Relaxed structures from a DFT study of atomic H adsorbed on Co/Si-terminated CoSi(100) precovered with 4.3 PF3 per nm²

They can include metastable forms and reference structures, such as a clean host or a free molecule. Learned potentials proposed many of the starting structures, and made any amorphous part.

A slab (Co48F15HP5Si48), relaxed in rev-vdW-DF2 with the first 48 atoms held:
117
Lattice="12.4992 0 0 -3.1248 9.3744 0 0 0 25" pbc="T T F"
Co 0 2.219 6
Co 6.25 2.219 6
Co 3.125 5.344 6
Co 9.374 5.344 6
Co 0 8.469 6
Co 6.25 8.469 6
Si 0.983 0 6.055
Si 7.232 0 6.055
Si 4.107 3.125 6.055
Si 10.357 3.125 6.055
Si 0.983 6.25 6.055
Si 7.232 6.25 6.055
Si 4.687 0.58 6.874
Si 10.937 0.58 6.874
Co 2.468 1.562 6.929
Co 8.718 1.562 6.929
Si 1.562 3.704 6.874
Si 7.812 3.704 6.874
Co -0.657 4.687 6.929
Co 5.593 4.687 6.929
Si -1.562 6.829 6.874
Si 4.687 6.829 6.874
Co 2.468 7.812 6.929
Co 8.718 7.812 6.929
Co 4.687 2.468 8.21
Co 10.937 2.468 8.21
Co 1.562 5.593 8.21
Co 7.812 5.593 8.21
Co -1.562 8.718 8.21
Co 4.687 8.718 8.21
Si 0.58 1.562 8.264
Si 6.829 1.562 8.264
Si 3.704 4.687 8.264
Si 9.954 4.687 8.264
Si 0.58 7.812 8.264
Si 6.829 7.812 8.264
Co 5.344 0 9.139
Co 11.594 0 9.139
Si 3.125 0.983 9.084
Si 9.374 0.983 9.084
Co 2.219 3.125 9.139
Co 8.469 3.125 9.139
Si 0 4.107 9.084
Si 6.25 4.107 9.084
Co -0.906 6.25 9.139
Co 5.344 6.25 9.139
Si 3.125 7.232 9.084
Si 9.374 7.232 9.084
Co 0.015 2.221 10.42
Co 6.257 2.219 10.417
Co 3.14 5.346 10.414
Co 9.385 5.349 10.424
Co 0.015 8.471 10.424
Co 6.267 8.474 10.416
Si 0.985 0.009 10.493
Si 7.237 0.005 10.487
Si 4.108 3.127 10.492
Si 10.361 3.129 10.493
Si 0.992 6.252 10.496
Si 7.23 6.253 10.494
Si 4.708 0.562 11.297
Si 10.957 0.561 11.301
Co 2.46 1.562 11.349
Co 8.711 1.573 11.335
Si 1.58 3.687 11.302
Si 7.81 3.691 11.307
Co -0.662 4.689 11.342
Co 5.597 4.667 11.326
Si -1.542 6.819 11.29
Si 4.703 6.811 11.295
Co 8.71 7.809 11.345
Co 2.468 7.807 11.359
Co 4.729 2.438 12.597
Co 10.986 2.431 12.603
Co 1.616 5.556 12.602
Co 7.848 5.568 12.6
Co -1.523 8.692 12.6
Co 4.732 8.713 12.582
Si 0.595 1.481 12.917
Si 6.845 1.519 12.87
Si 3.733 4.614 12.896
Si 9.975 4.618 12.865
Si 0.608 7.741 12.869
Si 6.834 7.738 12.905
Si 3.214 0.873 13.425
Si 9.435 0.893 13.417
Si 0.073 4.014 13.425
Si 9.462 7.114 13.412
Si 6.311 4.051 13.492
Co 5.346 6.132 13.47
Si 3.249 7.13 13.465
Co 2.231 2.983 13.566
Co 8.491 3.012 13.559
Co -0.883 6.135 13.556
Co 2.254 9.248 13.56
Co 8.464 9.213 13.572
H 5.427 6.506 14.919
P 5.683 0.166 15.586
P 2.316 3.091 15.633
P 8.812 3.284 15.586
P -0.597 6.461 15.578
P 8.415 9.16 15.639
F 5.554 1.645 16.131
F 10.286 3.104 16.131
F -0.874 7.917 16.131
F 8.511 4.704 16.206
F 0.854 6.273 16.172
F 3.967 9.192 16.203
F 3.279 4.133 16.322
F 10.19 0.146 16.384
F 1.003 3.446 16.441
F 8.691 7.804 16.409
F 0.003 0.706 16.484
F 2.729 1.826 16.487
F 8.091 2.424 16.689
F -1.379 5.675 16.692
F 1.676 8.849 16.689

A slab (Co48F15HP5Si48), relaxed in rev-vdW-DF2 with the first 48 atoms held:
117
Lattice="12.4992 0 0 -3.1248 9.3744 0 0 0 25" pbc="T T F"
Co 0 2.219 6
Co 6.25 2.219 6
Co 3.125 5.344 6
Co 9.374 5.344 6
Co 0 8.469 6
Co 6.25 8.469 6
Si 0.983 0 6.055
Si 7.232 0 6.055
Si 4.107 3.125 6.055
Si 10.357 3.125 6.055
Si 0.983 6.25 6.055
Si 7.232 6.25 6.055
Si 4.687 0.58 6.874
Si 10.937 0.58 6.874
Co 2.468 1.562 6.929
Co 8.718 1.562 6.929
Si 1.562 3.704 6.874
Si 7.812 3.704 6.874
Co -0.657 4.687 6.929
Co 5.593 4.687 6.929
Si -1.562 6.829 6.874
Si 4.687 6.829 6.874
Co 2.468 7.812 6.929
Co 8.718 7.812 6.929
Co 4.687 2.468 8.21
Co 10.937 2.468 8.21
Co 1.562 5.593 8.21
Co 7.812 5.593 8.21
Co -1.562 8.718 8.21
Co 4.687 8.718 8.21
Si 0.58 1.562 8.264
Si 6.829 1.562 8.264
Si 3.704 4.687 8.264
Si 9.954 4.687 8.264
Si 0.58 7.812 8.264
Si 6.829 7.812 8.264
Co 5.344 0 9.139
Co 11.594 0 9.139
Si 3.125 0.983 9.084
Si 9.374 0.983 9.084
Co 2.219 3.125 9.139
Co 8.469 3.125 9.139
Si 0 4.107 9.084
Si 6.25 4.107 9.084
Co -0.906 6.25 9.139
Co 5.344 6.25 9.139
Si 3.125 7.232 9.084
Si 9.374 7.232 9.084
Co 0.014 2.22 10.418
Co 6.263 2.21 10.419
Co 3.136 5.347 10.418
Co 9.389 5.351 10.419
Co 0.016 8.478 10.424
Co 6.263 8.469 10.423
Si 0.986 0.012 10.492
Si 4.112 3.123 10.48
Si 10.361 3.129 10.492
Si 0.989 6.262 10.491
Si 7.232 6.253 10.488
Si 4.112 9.37 10.498
Si 4.709 0.569 11.302
Si 10.955 0.565 11.3
Co 2.46 1.567 11.349
Co 8.712 1.571 11.34
Si 1.568 3.689 11.295
Si 7.822 3.693 11.293
Co -0.671 4.693 11.339
Co 5.609 4.651 11.322
Si -1.543 6.824 11.29
Si 4.7 6.799 11.31
Co 8.711 7.814 11.344
Co 2.472 7.811 11.366
Co 10.984 2.435 12.604
Co 4.728 2.464 12.591
Co 1.593 5.565 12.588
Co 7.851 5.574 12.586
Co -1.522 8.701 12.597
Co 4.731 8.701 12.612
Si 3.696 4.639 12.805
Si 0.594 1.486 12.914
Si 6.844 1.516 12.868
Si 9.973 4.625 12.865
Si 6.835 7.739 12.875
Si 0.608 7.752 12.872
Si 3.214 0.892 13.426
Si 9.433 0.899 13.421
Si 0.066 4.023 13.424
Si 9.462 7.121 13.411
Si 6.328 4.037 13.483
Co 5.319 6.136 13.47
Si 3.222 7.14 13.499
Co 2.227 2.994 13.559
Co 8.483 3.025 13.56
Co -0.886 6.144 13.554
Co 8.463 9.221 13.571
Co 2.238 9.274 13.559
H 5.624 5.013 14.676
P 5.667 0.183 15.588
P 2.303 3.104 15.627
P 8.808 3.288 15.586
P -0.612 6.472 15.578
P 8.407 9.161 15.638
F 5.549 1.664 16.136
F 10.283 3.12 16.131
F -0.891 7.929 16.128
F 8.493 4.705 16.21
F 0.837 6.285 16.181
F 3.948 9.2 16.211
F 3.259 4.159 16.309
F 10.186 0.16 16.386
F 0.988 3.454 16.434
F 8.669 7.803 16.41
F 0.005 0.698 16.482
F 2.727 1.848 16.488
F 8.093 2.421 16.687
F -1.4 5.688 16.691
F 1.652 8.873 16.691

A slab (Co48F15HP5Si48), relaxed in rev-vdW-DF2 with the first 48 atoms held:
117
Lattice="12.4992 0 0 -3.1248 9.3744 0 0 0 25" pbc="T T F"
Co 0 2.219 6
Co 6.25 2.219 6
Co 3.125 5.344 6
Co 9.374 5.344 6
Co 0 8.469 6
Co 6.25 8.469 6
Si 0.983 0 6.055
Si 7.232 0 6.055
Si 4.107 3.125 6.055
Si 10.357 3.125 6.055
Si 0.983 6.25 6.055
Si 7.232 6.25 6.055
Si 4.687 0.58 6.874
Si 10.937 0.58 6.874
Co 2.468 1.562 6.929
Co 8.718 1.562 6.929
Si 1.562 3.704 6.874
Si 7.812 3.704 6.874
Co -0.657 4.687 6.929
Co 5.593 4.687 6.929
Si -1.562 6.829 6.874
Si 4.687 6.829 6.874
Co 2.468 7.812 6.929
Co 8.718 7.812 6.929
Co 4.687 2.468 8.21
Co 10.937 2.468 8.21
Co 1.562 5.593 8.21
Co 7.812 5.593 8.21
Co -1.562 8.718 8.21
Co 4.687 8.718 8.21
Si 0.58 1.562 8.264
Si 6.829 1.562 8.264
Si 3.704 4.687 8.264
Si 9.954 4.687 8.264
Si 0.58 7.812 8.264
Si 6.829 7.812 8.264
Co 5.344 0 9.139
Co 11.594 0 9.139
Si 3.125 0.983 9.084
Si 9.374 0.983 9.084
Co 2.219 3.125 9.139
Co 8.469 3.125 9.139
Si 0 4.107 9.084
Si 6.25 4.107 9.084
Co -0.906 6.25 9.139
Co 5.344 6.25 9.139
Si 3.125 7.232 9.084
Si 9.374 7.232 9.084
Co 0.011 2.221 10.421
Co 6.267 2.208 10.416
Co 9.387 5.35 10.421
Co 3.134 5.351 10.418
Co 0.016 8.475 10.42
Co 6.26 8.471 10.426
Si 0.988 0.006 10.493
Si 4.117 3.119 10.476
Si 10.357 3.131 10.492
Si 0.984 6.269 10.489
Si 7.234 6.253 10.496
Si 4.11 9.37 10.504
Si 4.705 0.563 11.305
Si 10.954 0.569 11.295
Co 2.461 1.574 11.342
Co 8.712 1.562 11.349
Si 1.57 3.7 11.284
Si 7.825 3.686 11.3
Co -0.672 4.688 11.341
Co 5.611 4.652 11.312
Si -1.545 6.814 11.301
Si 4.702 6.807 11.304
Co 2.468 7.812 11.365
Co 8.71 7.817 11.351
Co 10.979 2.444 12.601
Co 4.733 2.455 12.585
Co 1.585 5.578 12.583
Co 7.853 5.567 12.603
Co -1.513 8.689 12.6
Co 4.731 8.698 12.627
Si 3.701 4.653 12.773
Si 0.609 1.502 12.883
Si 6.837 1.497 12.89
Si 9.963 4.612 12.894
Si 0.597 7.74 12.903
Si 6.848 7.741 12.899
Si 3.191 0.91 13.425
Si 9.46 0.882 13.424
Si 0.087 4.001 13.413
Si 9.45 7.135 13.428
Co 2.253 3.035 13.543
Si 6.315 4.037 13.462
Co 5.318 6.137 13.463
Si 3.222 7.136 13.488
Co 8.463 2.989 13.573
Co -0.901 6.102 13.57
Co 2.209 9.256 13.569
Co 8.498 9.26 13.553
H 5.608 5.027 14.657
P 5.366 0.042 15.633
P 11.853 0.082 15.595
P 8.574 3.042 15.638
P 2.586 3.386 15.557
P -0.783 6.12 15.637
F 4.028 3.13 16.149
F 2.424 4.862 16.102
F -2.342 9.235 16.231
F 6.139 1.252 16.29
F 11.561 1.486 16.257
F 9.762 3.819 16.323
F 0.213 7.113 16.349
F 4.008 0.262 16.415
F -0.338 4.828 16.433
F 8.728 1.707 16.473
F 7.41 3.698 16.482
F -2.065 6.463 16.496
F 2.842 8.278 16.548
F 7.895 8.565 16.593
F 1.757 2.648 16.673

A slab (Co48F15HP5Si48), relaxed in rev-vdW-DF2 with the first 48 atoms held:
117
Lattice="12.4992 0 0 -3.1248 9.3744 0 0 0 25" pbc="T T F"
Co 0 2.219 6
Co 6.25 2.219 6
Co 3.125 5.344 6
Co 9.374 5.344 6
Co 0 8.469 6
Co 6.25 8.469 6
Si 0.983 0 6.055
Si 7.232 0 6.055
Si 4.107 3.125 6.055
Si 10.357 3.125 6.055
Si 0.983 6.25 6.055
Si 7.232 6.25 6.055
Si 4.687 0.58 6.874
Si 10.937 0.58 6.874
Co 2.468 1.562 6.929
Co 8.718 1.562 6.929
Si 1.562 3.704 6.874
Si 7.812 3.704 6.874
Co -0.657 4.687 6.929
Co 5.593 4.687 6.929
Si -1.562 6.829 6.874
Si 4.687 6.829 6.874
Co 2.468 7.812 6.929
Co 8.718 7.812 6.929
Co 4.687 2.468 8.21
Co 10.937 2.468 8.21
Co 1.562 5.593 8.21
Co 7.812 5.593 8.21
Co -1.562 8.718 8.21
Co 4.687 8.718 8.21
Si 0.58 1.562 8.264
Si 6.829 1.562 8.264
Si 3.704 4.687 8.264
Si 9.954 4.687 8.264
Si 0.58 7.812 8.264
Si 6.829 7.812 8.264
Co 5.344 0 9.139
Co 11.594 0 9.139
Si 3.125 0.983 9.084
Si 9.374 0.983 9.084
Co 2.219 3.125 9.139
Co 8.469 3.125 9.139
Si 0 4.107 9.084
Si 6.25 4.107 9.084
Co -0.906 6.25 9.139
Co 5.344 6.25 9.139
Si 3.125 7.232 9.084
Si 9.374 7.232 9.084
Co 0.01 2.224 10.426
Co 6.263 2.224 10.416
Co 3.139 5.344 10.42
Co 9.388 5.352 10.42
Co 0.012 8.47 10.423
Co 6.262 8.467 10.415
Si 0.982 0.007 10.493
Si 4.111 3.134 10.493
Si 10.358 3.13 10.501
Si 0.987 6.252 10.495
Si 7.235 6.255 10.492
Si 4.113 9.372 10.485
Si 4.706 0.572 11.288
Si 10.94 0.561 11.312
Co 8.725 1.545 11.311
Co 2.461 1.56 11.343
Si 1.58 3.684 11.303
Si 7.831 3.696 11.288
Si -1.546 6.815 11.298
Si 4.705 6.804 11.301
Co 2.462 7.816 11.342
Co 8.711 7.816 11.344
Co -0.665 4.688 11.354
Co 5.59 4.683 11.355
Co 4.731 2.445 12.594
Co 10.975 2.439 12.616
Co 1.61 5.556 12.604
Co 7.856 5.589 12.596
Co -1.521 8.692 12.601
Co 4.734 8.679 12.59
Si 6.859 1.503 12.845
Si 0.591 1.483 12.893
Si 3.721 4.607 12.897
Si 9.972 4.615 12.93
Si 0.607 7.746 12.879
Si 6.839 7.75 12.892
Si 3.219 0.868 13.412
Si 0.075 4.007 13.437
Si 6.375 3.999 13.449
Si 3.193 7.14 13.426
Si 9.456 7.131 13.425
Si 9.419 0.924 13.462
Co 8.468 3.007 13.458
Co 2.256 9.271 13.55
Co 2.229 2.97 13.571
Co -0.88 6.131 13.557
Co 5.353 6.101 13.567
Co 8.468 9.232 13.569
H 8.518 3.366 14.912
P 5.737 0.238 15.563
P 2.405 2.968 15.635
P 5.41 6.239 15.631
P -0.647 6.377 15.593
P 8.51 9.364 15.635
F 5.58 1.711 16.115
F 4.057 9.345 16.14
F 0.777 6.164 16.239
F -0.935 7.8 16.219
F 0.217 0.908 16.325
F 3.524 3.848 16.315
F 6.185 7.442 16.294
F 10.387 0.565 16.414
F 2.746 1.629 16.408
F 4.06 6.433 16.434
F 1.2 3.434 16.542
F 6.038 5.093 16.515
F 8.758 8.082 16.524
F -1.489 5.515 16.608
F 1.791 8.871 16.683

A slab (Co48F15HP5Si48), relaxed in rev-vdW-DF2 with the first 48 atoms held:
117
Lattice="12.4992 0 0 -3.1248 9.3744 0 0 0 25" pbc="T T F"
Co 0 2.219 6
Co 6.25 2.219 6
Co 3.125 5.344 6
Co 9.374 5.344 6
Co 0 8.469 6
Co 6.25 8.469 6
Si 0.983 0 6.055
Si 7.232 0 6.055
Si 4.107 3.125 6.055
Si 10.357 3.125 6.055
Si 0.983 6.25 6.055
Si 7.232 6.25 6.055
Si 4.687 0.58 6.874
Si 10.937 0.58 6.874
Co 2.468 1.562 6.929
Co 8.718 1.562 6.929
Si 1.562 3.704 6.874
Si 7.812 3.704 6.874
Co -0.657 4.687 6.929
Co 5.593 4.687 6.929
Si -1.562 6.829 6.874
Si 4.687 6.829 6.874
Co 2.468 7.812 6.929
Co 8.718 7.812 6.929
Co 4.687 2.468 8.21
Co 10.937 2.468 8.21
Co 1.562 5.593 8.21
Co 7.812 5.593 8.21
Co -1.562 8.718 8.21
Co 4.687 8.718 8.21
Si 0.58 1.562 8.264
Si 6.829 1.562 8.264
Si 3.704 4.687 8.264
Si 9.954 4.687 8.264
Si 0.58 7.812 8.264
Si 6.829 7.812 8.264
Co 5.344 0 9.139
Co 11.594 0 9.139
Si 3.125 0.983 9.084
Si 9.374 0.983 9.084
Co 2.219 3.125 9.139
Co 8.469 3.125 9.139
Si 0 4.107 9.084
Si 6.25 4.107 9.084
Co -0.906 6.25 9.139
Co 5.344 6.25 9.139
Si 3.125 7.232 9.084
Si 9.374 7.232 9.084
Co 0.001 2.223 10.435
Co 6.268 2.222 10.424
Co 3.141 5.344 10.42
Co 9.386 5.345 10.42
Co 0.015 8.473 10.415
Co 6.262 8.458 10.416
Si 0.987 0.01 10.493
Si 7.231 -0.001 10.482
Si 4.116 3.129 10.495
Si 10.356 3.119 10.501
Si 0.987 6.261 10.487
Si 7.234 6.252 10.492
Si 4.701 0.564 11.302
Si 10.944 0.579 11.303
Co 8.737 1.523 11.296
Co 2.457 1.569 11.344
Si 1.583 3.698 11.288
Si 7.824 3.675 11.3
Co -0.668 4.687 11.348
Si -1.539 6.83 11.287
Si 4.703 6.809 11.292
Co 2.456 7.816 11.342
Co 8.713 7.827 11.333
Co 5.597 4.68 11.364
Co 4.734 2.436 12.599
Co 1.608 5.579 12.591
Co 7.85 5.58 12.602
Co -1.511 8.689 12.604
Co 4.717 8.689 12.583
Co 10.97 2.46 12.667
Si 9.952 4.71 12.812
Si 0.606 1.498 12.882
Si 6.859 1.513 12.879
Si 3.734 4.623 12.87
Si 0.599 7.743 12.918
Si 6.843 7.754 12.856
Si 9.41 0.847 13.416
Si 3.197 0.897 13.428
Co 8.509 3.031 13.418
Si 0.11 4.017 13.411
Si 3.204 7.134 13.421
Si 9.43 7.17 13.421
Si 6.355 4.01 13.484
Co 5.357 6.148 13.548
Co 2.243 3.019 13.557
Co -0.91 6.108 13.56
Co 2.231 9.249 13.562
Co 8.474 9.272 13.555
H 10.082 3.077 13.976
P 11.905 0.155 15.586
P 2.508 3.341 15.581
P -0.968 6.041 15.623
P 5.652 6.423 15.579
P 2.318 9.35 15.628
F 2.223 4.796 16.134
F 5.539 7.902 16.13
F -2.245 9.371 16.138
F 11.576 1.567 16.215
F 3.95 3.152 16.196
F 7.056 6.057 16.205
F 6.412 1.016 16.318
F 4.133 0.335 16.44
F -0.719 4.675 16.389
F 10.182 6.414 16.368
F 0.002 6.941 16.483
F 2.728 8.085 16.483
F 1.709 2.554 16.683
F 4.758 5.74 16.679
F 8.069 8.654 16.682
